* SrCa3Zn2N4 [Amm2]: PW91 (remark: doubtful: it includes the strain energy of another functional's geometry) excess enthalpy over a mechanical mixture of I4/mmm Ca$_{2}$ZnN$_{2}$ and I4/mmm Sr$_{2}$ZnN$_{2}$ 22.62 meV/atom